DFT results

According to r²SCAN, HfAg₈ (I4/mmm) has an atomic volume of 18 Å³ per atom. According to PET-OMat-S (machine-learned potential), Zr₂WRu₃Si₃ (Amm2) has an atomic volume of 15 Å³ per atom. At the PET-OMat-S (machine-learned potential) level, PrPtPdGa (P6₃mc) shows an atomic volume of 21 Å³ per atom. At the r²SCAN level, Mn₂Co₃Si (P3̄m1) shows an atomic volume of 11 Å³ per atom. At the r2SCAN+rVV10 level, BaLi₄P₂ (R3̄m) shows an atomic volume of 19 Å³ per atom. According to r²SCAN, ScMnS₃ (Pnma) has an atomic volume of 18 Å³ per atom. According to SevenNet-0 (machine-learned potential), Ba₂HfOS₃ (Immm) ((001) biaxial strain, ε = -0.5%) has an atomic volume of 24 Å³ per atom. At the GGA-PBEsol level, TiCrAl₆ (P4/mmm) shows an atomic volume of 15 Å³ per atom. According to MACE-MPA-0 (machine-learned potential), Ti₇W₆O₃₀ (P3) has an atomic volume of 13 Å³ per atom. According to r²SCAN, Na3Mn2BiO6 (C2/m) (at 10 GPa) has an atomic volume of 11 Å³ per atom. At the r2SCAN+D3(BJ) level, Ta₂WS₂Se₄ (P3m1) shows an atomic volume of 21 Å³ per atom. According to rev-vdW-DF2, TeO₂H₂ (P4/mmm) (remark: doubtful: two programs disagree under rev-vdW-DF2) has an atomic volume of 23 Å³ per atom.